DFT results

LDA run on rhombohedral indium gallium magnesium oxide (InGaMgO4) in R3m, (11-20) face, 8.3 Å thick layer finished: mean nearest-neighbour distance = 1.937 Å, z_max − z_min of the slab's atomic positions = 6.853 Å, shortest interatomic distance = 1.836 Å
rVV10 run on monoclinic Sn2Pt2S3Se5 in Pm, 2D sheet, 1-layer-thick film finished: mean nearest-neighbour distance = 2.541 Å, vertical distance between the top and bottom atoms = 3.341 Å, lattice constant a = 3.772 Å, lattice constant b = 12.96 Å
r2SCAN run on HfZrO4 in Pc, (010) surface, 5.0 Å film finished: mean nearest-neighbour distance = 2.001 Å, z_max − z_min of the slab's atomic positions = 4.194 Å, shortest interatomic distance = 1.951 Å
PBEsol run on PdNiSi2 in P21, (001) surface, 4.6 Å film finished: mean nearest-neighbour distance = 2.382 Å, z_max − z_min of the slab's atomic positions = 2.615 Å, shortest interatomic distance = 2.359 Å
PBEsol run on trigonal HgCdSTe(11-20) surface in P3m1, 4.4 Å thick layer finished: mean nearest-neighbour distance = 2.525 Å, z_max − z_min of the slab's atomic positions = 3.096 Å, shortest interatomic distance = 2.440 Å
PBEsol run on trigonal niobium gallium carbide (NbGaC2) in P-3m1, (11-20) face, 5.3 Å thick layer finished: mean nearest-neighbour distance = 2.008 Å, z_max − z_min of the slab's atomic positions = 3.648 Å, shortest interatomic distance = 1.966 Å
PBEsol run on Ti in Fm-3m, (110) surface, 22.9 Å film finished: mean nearest-neighbour distance = 2.819 Å, z_max − z_min of the slab's atomic positions = 21.24 Å, shortest interatomic distance = 2.731 Å
PBEsol run on GaNbO4 in C2/m, (001) surface, 12.6 Å film finished: mean nearest-neighbour distance = 1.885 Å, z_max − z_min of the slab's atomic positions = 10.98 Å, shortest interatomic distance = 1.791 Å
PBEsol run on trigonal intermetallic Au3CuSn4(10-10) surface in P-3m1, 11.1 Å thick layer finished: mean nearest-neighbour distance = 2.688 Å, z_max − z_min of the slab's atomic positions = 9.527 Å, shortest interatomic distance = 2.581 Å
r2SCAN run on tetragonal lithium scandium oxide(001) surface in P41212, 6.6 Å thick layer finished: mean nearest-neighbour distance = 1.909 Å, z_max − z_min of the slab's atomic positions = 5.000 Å, shortest interatomic distance = 1.852 Å
PBE run on tetragonal intermetallic RhNiAl2(110) surface in P4/mmm, 8.4 Å thick layer finished: mean nearest-neighbour distance = 2.493 Å, z_max − z_min of the slab's atomic positions = 6.426 Å, shortest interatomic distance = 2.423 Å
r2SCAN run on cubic SrF2 in Fm-3m, (110) surface, 16.3 Å film finished: mean nearest-neighbour distance = 2.473 Å, z_max − z_min of the slab's atomic positions = 14.33 Å, shortest interatomic distance = 2.411 Å
PBEsol run on trigonal indium gallium aluminum antimonide (InGa2AlSb4) in P3m1, (11-20) face, 6.6 Å thick layer finished: mean nearest-neighbour distance = 2.667 Å, z_max − z_min of the slab's atomic positions = 5.164 Å, shortest interatomic distance = 2.619 Å
PBE+D3(BJ) run on monoclinic MoSeTe in Pm, 2D sheet, 1-layer-thick film finished: mean nearest-neighbour distance = 2.629 Å, vertical distance between the top and bottom atoms = 4.181 Å, lattice constant a = 3.314 Å, lattice constant b = 6.020 Å
PBE run on CaF2-type nickel disilicide(110) surface, 5.8 Å thick layer finished: mean nearest-neighbour distance = 2.338 Å, z_max − z_min of the slab's atomic positions = 3.978 Å, shortest interatomic distance = 2.314 Å
PBE run on monoclinic carborundum(010) surface in Cm, 5.6 Å thick layer finished: mean nearest-neighbour distance = 1.689 Å, z_max − z_min of the slab's atomic positions = 4.669 Å, shortest interatomic distance = 1.408 Å